DFT results

At the r2SCAN+rVV10 and r2SCAN level, CuInSnSe4 (space group I-4) shows a h⁺ polaron eff. mass of 0.70 m₀. According to r²SCAN, CeHf7O16 (space group P1) has a h⁺ polaron eff. mass of 6.8 m₀. At the r2SCAN+rVV10 and r2SCAN level, SrCa4Te5 (space group I4/mmm) shows a h⁺ polaron eff. mass of 0.75 m₀. At the r²SCAN level, Mg3BN3 (space group P63/m) shows a h⁺ polaron eff. mass of 3.8 m₀. At the r2SCAN+rVV10 and r2SCAN level, Cd2Sn2AsP3 (space group C2) shows a h⁺ polaron eff. mass of 0.28 m₀. At the r²SCAN level, Y4Al4O11 (space group Pm) shows a h⁺ polaron eff. mass of 2.1 m₀. At the r2SCAN+rVV10 and r2SCAN level, Cd4Te3S (space group Pmn2_1) shows a h⁺ polaron eff. mass of 0.67 m₀. According to r2SCAN+rVV10 and r2SCAN, CdBeTe2 (space group Pna21) has a h⁺ polaron eff. mass of 0.66 m₀. At the r2SCAN+rVV10 and r2SCAN level, Ga2Te3 (space group Cc) shows a h⁺ polaron eff. mass of 0.34 m₀. At the r²SCAN level, AgCuGa2Se4 (space group I-4) shows a h⁺ polaron eff. mass of 0.49 m₀. According to r2SCAN+rVV10 and r2SCAN, ZnInGaTeSe3 (space group P1) has a h⁺ polaron eff. mass of 0.52 m₀. At the r²SCAN level, AlNbO4 (space group Pbcn) shows a h⁺ polaron eff. mass of 5.0 m₀. At the r²SCAN level, CuGaTeS (space group I2_12_12_1) shows a h⁺ polaron eff. mass of 0.48 m₀. According to r²SCAN, BaCeO3 (space group Imma) has a h⁺ polaron eff. mass of 3.8 m₀. According to r2SCAN+rVV10 and r2SCAN, Zn2Sn2Sb3P (space group C2) has a h⁺ polaron eff. mass of 0.16 m₀. At the r²SCAN level, MgBe2Se3 (space group Cc) shows a h⁺ polaron eff. mass of 0.96 m₀. According to r²SCAN, Sr2H3I (space group P-3m1) has a h⁺ polaron eff. mass of 0.60 m₀. According to r2SCAN+rVV10 and r2SCAN, CdZn2Se3 (space group Cc) has a h⁺ polaron eff. mass of 0.83 m₀. At the r2SCAN+U level, BaNiTeO6 (space group P312) shows a h⁺ polaron eff. mass of 19 m₀. At the r2SCAN+rVV10 and r2SCAN level, HfTiS4 (space group C2/m) shows a h⁺ polaron eff. mass of 1.2 m₀. According to r2SCAN+rVV10 and r2SCAN, BiSnBS4 (space group P2_1) has a h⁺ polaron eff. mass of 3.1 m₀. According to r2SCAN+rVV10 and r2SCAN, anti-K2NiF4-type Ca4Bi2O has a h⁺ polaron eff. mass of 0.39 m₀. At the r²SCAN level, half-Heusler HfPdSn shows a h⁺ polaron eff. mass of 0.66 m₀. At the r²SCAN level, MgAl2TiO6 (space group R3) shows a h⁺ polaron eff. mass of 12 m₀.